Simulation summary

Q: What does DFT (r2SCAN) give for C substituting for N in HfZrN2 [P-6m2] (25% C)?
A: The a is 3.188 angstrom, the c is 5.492 angstrom, the mean distance between the dopant and its 6 nearest neighbours is 2.279 angstrom and the volume change per atom is 2.114 %.

Q: What does HSE12s give for the (11-20) surface of CaYPd4Al2 [P-6m2] (4.3 Å film)?
A: The calculated bandgap energy is 0.00 eV.

Q: What does hybrid DFT (HSE06) give for a (10$\bar{1}$0) slab of Cu1 La1 Mg1 [P$\bar{6}$2m] (6.6 Å thick)?
A: The calculated bandgap energy is 0.00 eV.

Q: What does rev-vdW-DF2 give for Ba1 N1 Pd1 [P4$_2$/mmc]?
A: The electronic density of states near the Fermi level (within about 0.4 eV) is 0.438 states/eV per atom.

Task: estimate the hybrid DFT (HSE06) result for a (10$\bar{1}$1) slab of Mg1 Zr2 [C2/m] (5.5 Å thick).
Answer: calculated bandgap energy 0.00 eV

Task: estimate the DFT (PBEsol) result for tin on the silicon site (Sn$_{Si}$) in Au4 Si1 [C222$_1$] (1 in every 6 substituted).
Answer: energy of substitution 0.47 eV

Task: estimate the DFT (PBEsol) result for B4 Fe3 [Immm] (remark: without LO-TO splitting).
Answer: top zone-centre optical mode 915 cm⁻¹

Task: estimate the DFT (PBEsol) result for Pb3 S2 Se1 [C2/c].
Answer: V/N 26.6 A^3/atom

Task: estimate the DFT (r2SCAN) result for Ba1 In1 Pd1 [P2$_1$3].
Answer: a 7.226 angstrom, density ρ 6.312 g/cm^3, mean nearest-neighbour distance 2.834 angstrom and shortest interatomic distance d$_{min}$ 2.635 angstrom

Task: estimate the PBEsol+DMFT result for a (100) film of TiMn2Ga3 (about 8 Å thick ({110} on the underlying tetragonal axes), with Al for the outermost Ga).
Answer: maximum long-time d-shell magnetic moment in the paramagnetic phase 2.782 μ_B and max. d-shell μ$_{inst}$ 3.126 μ_B

Task: estimate the SG4 result for Ca1 S1 Se3 Sr5 Te2 [Cm].
Answer: Ca$_6$SSe$_3$Te$_2$–Sr$_6$SSe$_3$Te$_2$ mixing energy (C2/m endmembers as reference) 14.55 meV/atom

Task: estimate the hybrid DFT (HSE06) result for a neutral Sr vacancy (next to 6 As, 3 Cu and 3 Fe) in Sr3Cu2Fe2As4 [P-3m1] (33-atom cell, from the pure elements) (remark: doubtful: it includes the strain energy of another functional's geometry).
Answer: E$_{form}$ 3.65 eV